DFT results

Calculations on the yttrium rhodium germanide Y2Rh3Ge [R-3m] with r2SCAN meta-GGA yield a nearest neighbours (Rh–Ge) of 2.54 Å and a nearest neighbours (Y–Rh) of 2.90 Å. With r²SCAN+rVV10, we obtain for SrSn6Bi2 [C2/m] a nearest neighbours (Sn–Sn) of 2.94 Å, a nearest neighbours (Sn–Bi) of 3.02 Å and a nearest neighbours (Sr–Sn) of 3.42 Å. With r2SCAN meta-GGA, we obtain for Y3PdZn [Fmmm] a nearest neighbours (Zn–Zn) of 2.43 Å and a nearest neighbours (Y–Pd) of 2.95 Å. Calculations on Cs2AgCrBr6 [Fm-3m] with r²SCAN+U+rVV10 yield a nearest neighbours (Cr–Br) of 2.54 Å, a nearest neighbours (Ag–Br) of 2.80 Å and a nearest neighbours (Cs–Br) of 3.78 Å. With r²SCAN+rVV10, we obtain for C26H18Br4CuN4O2 [P-1] a nearest neighbours (N–Cu) of 1.95 Å and a nearest neighbours (Cu–Br) of 2.47 Å. Calculations on Cu2NbV3(PO4)6 [P1] with r²SCAN+U yield a nearest neighbours (P–O) of 1.49 Å, a nearest neighbours (V–O) of 1.87 Å, a nearest neighbours (Cu–O) of 1.94 Å and a nearest neighbours (Nb–O) of 1.94 Å. Calculations on the barium strontium sulfide Ba5SrS6 [C2/m] with r²SCAN+rVV10 yield a nearest neighbours (Sr–S) of 3.09 Å and a nearest neighbours (Ba–S) of 3.16 Å. With r²SCAN+rVV10, we obtain for Cl3Cs4I [Cmmm] a nearest neighbours (Cs–Cl) of 3.42 Å and a nearest neighbours (Cs–I) of 3.70 Å. With r²SCAN+rVV10, we obtain for AsHRa [R3m] a nearest neighbours (As–H) of 1.54 Å and a nearest neighbours (Ra–H) of 2.99 Å. With r²SCAN+U, we obtain for LiTl2UCl6 [P21/c] a nearest neighbours (Li–Cl) of 2.58 Å, a nearest neighbours (U–Cl) of 2.76 Å and a nearest neighbours (Tl–Cl) of 3.21 Å. Calculations on LaY2Ni [Cmcm] with r2SCAN meta-GGA yield a nearest neighbours (Y–Ni) of 2.81 Å and a nearest neighbours (La–Ni) of 2.86 Å. With r2SCAN meta-GGA, we obtain for AsIn6O12 [R-3] a nearest neighbours (As–O) of 1.85 Å and a nearest neighbours (In–O) of 2.06 Å. Calculations on Mn4AuGeC2 [P-6m2] with r2SCAN meta-GGA yield a nearest neighbours (Mn–C) of 1.99 Å, a nearest neighbours (Mn–Ge) of 2.60 Å and a nearest neighbours (Mn–Au) of 2.78 Å. Calculations on the thallium scandium chloride TlScCl4 [P2/c] with r²SCAN+rVV10 yield a nearest neighbours (Sc–Cl) of 2.39 Å and a nearest neighbours (Tl–Cl) of 3.11 Å. Calculations on the thallium palladium fluoride Tl2PdF5 [P4/mmm] with r2SCAN meta-GGA yield a nearest neighbours (Pd–F) of 1.96 Å and a nearest neighbours (Tl–F) of 3.00 Å. With r2SCAN meta-GGA, we obtain for the titanium ruthenium telluride TiRuTe [F-43m] a nearest neighbours (Ru–Te) of 2.64 Å and a nearest neighbours (Ti–Ru) of 2.64 Å.